Simulation summary

Within BEEF-vdW on rev-vdW-DF2 geometries, an ordered monolayer of the alcohol C4H10O (R-OH → RO* + ½ H2, R = butyl) on clean Mo(110) (coverage 4.09 molecules nm⁻², 2 per surface cell) (remark: not checked against measurements) is found to have a ΔE<sub>rxn</sub> per molecule (vs uncoated surface + gas, negative if favourable) of -1.61 eV and a work function of the bare surface of 4.80 eV.
the gas-phase reaction of RhCl₃ with H₂O giving the oxidative-addition product RhH(OH)Cl₃ was studied in PW6B95-D3(BJ)//ωB97X-D3(BJ) (remark: the same calculation in ωB97M-V missed its lab check on activation energies; a ground state's spin is unsure), where its enthalpy of activation at 298 K (triplet pathway, from separated reactants) equals 125.7 kJ mol⁻¹.
Within HSE06 ΔSCF on r²SCAN geometries, a Zr–vacancy defect pair (ZrHf–VO) in monoclinic HfO<sub>2</sub> (charge -2, on the O site with 4 Hf at 2.14 to 2.25 Å, atom: Hf with 6 O at 2.11 to 2.24 Å, 2.0 Å from the defect) (remark: such values missed their lab check, which had only other elements; the ground state's spin is unsure; the frozen core may make Hf's shifts 10 to 20% too large) is found to have a Hf 4f BE shift vs. pristine crystal of -2.17 eV.
Within r²SCAN+rVV10, the reaction As-Se + H2 → As-H + H-Se of one molecule with one As-Se bond in As<sub>2</sub>Se<sub>3</sub> with an amorphous structure (for one 2.44 Å As–Se bond chosen for its low-energy transition state, attacked As coordinated by 3 Se, leaving Se by 2 As, As–Se–As angle 84°) (remark: not checked against measurements; a learned potential made the glass) is found to have a ΔE(free molecule + empty glass → pre-reaction complex) of 0.24 eV.
Within ωB97M-V/SMD//B3LYP-D4, the aqueous cleavage of the Si-N bond of SiF3-NHSiF3 (a cluster model of silicon nitride) by OH⁻ (3 further explicit waters, etchant at 1 mol/L, associative path) (remark: this method missed its lab check; ωB97M-V's Si-N barriers are far below those from measured etch rates) is found to have a ΔG‡ at 25 °C (maximum rise in G from the reactants or any prior minimum) of 84.7 kJ mol⁻¹ and a log10(k<sub>Eyring</sub>/s⁻¹) per bond at 25 °C with 1 mol/L etchant of -2.0.
SiH2I2 adsorbed on Ni-terminated δ-Ni2Si(100) (axes b < a < c) precovered with 13.4 Si per nm² (1.05 nm² cell) was studied in rev-vdW-DF2 (remark: this method missed its lab check on clean surfaces), where its energy of adsorption (negative = exothermic) equals -0.63 eV.
A substitutional C impurity at the Sb site (CSb) in Al<sub>4</sub>Sb<sub>3</sub>As (P-43m) (ordered alloy, at the chemical-potential limit that minimizes the defect formation energy, μ_C = 0 eV and μ_Sb = -0.09 eV referenced to the elements) was studied in r²SCAN+rVV10 with HSE06 band edges + a hydrogenic model with r²SCAN's band mass (remark: not checked against measurements), where its defect formation energy at the valence band maximum (q = 0) equals 2.14 eV.
(001)-oriented polar orthorhombic Hf<sub>0.5</sub>Zr<sub>0.5</sub>O<sub>2</sub> (space group Pca2_1) between short-circuited (110)-oriented tungsten electrodes (8 cation planes thick, ordered alloy, bcc W strained to fit the film, abrupt single-domain model, polarization relative to cubic fluorite, Ru replacing the metal in the top electrode's first plane) was studied in r²SCAN+rVV10 (remark: not checked against measurements; an electrode reconstructed), where its difference in electron barrier height averaged over both contacts (upward minus downward polarisation) equals 0.05 eV, its energy difference between the two polarisation directions (upward minus downward) equals -0.57 J m-2 and its V<sub>TE</sub> at which both polarities are equally favorable in energy (first-order estimate) equals 0.48 V.
Within PBE0-D3(BJ)/SMD//B3LYP-D4, the Si-O bond-breaking step in wet etching of Ti silicate by aqueous HF plus H<sub>3</sub>O⁺ (cluster model SiF<sub>3</sub>-OTi(OH)<sub>3</sub>) (associative mechanism, 3 additional explicit waters, preformed etchant complex at 1 mol/L) (remark: this method missed its lab check; the metal has fewer neighbors than in many solids, so may react far more easily than its film; the metal may hold too few waters; forms with a further bridge, which can be much lower, were left out) is found to have a Gibbs free energy of activation ΔG‡ at 25 °C for the greatest climb from the reactants or any previously reached minimum (whether or not on the path) of 41.7 kJ mol⁻¹ and a lg(k/s⁻¹) per bond from Eyring theory at 25 °C and c(preassociated etchant) = 1 mol/L of 5.5.
Within r²SCAN+rVV10 on rev-vdW-DF2 geometries, an ordered monolayer of the alkene C6H12 (C-H* + R-CH=CH2 → C-CH2CH2R*, R = butyl) on diamond(111) with each outermost C atom bearing one H (remark: this kind of calculation missed its lab check) is found to have a surface coverage that minimizes the energy per molecule (out of 3.65, 4.56 and 5.21) of 4.56 molecules/nm².
The band of the symmetric Si-C stretch of CH3 bonded to Si (mixed with the symmetric Si-O stretch of O bonded to two Si; the higher in wavenumber of 2 such; one mode per cell) at the reacting site after the step O-H* + SiMe3(NMe2) → O-SiMe3* + HNMe2 on Si0.5Ge0.5(100), with OH on each dimer's Si and H on its Ge, on alternate sides of the row (1.2 nm² cell) was studied in r²SCAN+rVV10 (remark: not checked against measurements; one random arrangement of the alloy; the product may have lower forms), where its infrared band strength per cell for out-of-plane polarisation equals 0.4 km/mol.
the aqueous cleavage of the Ta-O bond of TaO(OH)2-OTaO(OH)2 (a cluster model of Ta2O5) by acid hydrolysis with H3O⁺ (6 further explicit waters, etchant at 1 mol/L, hydrolysis) was studied in LC-ωPBE-D3(BJ)/SMD//B3LYP-D4 (remark: this method missed its lab check; includes the metal's uptake of water; the metal may hold too few waters; forms with a further bridge, which can be much lower, were left out), where its free energy barrier to Ta–O bond breaking measured from the isolated reactants at 25 °C equals -56.6 kJ mol⁻¹ and its ΔG of the product complex vs. separated reactants (25 °C) equals -92.8 kJ mol⁻¹.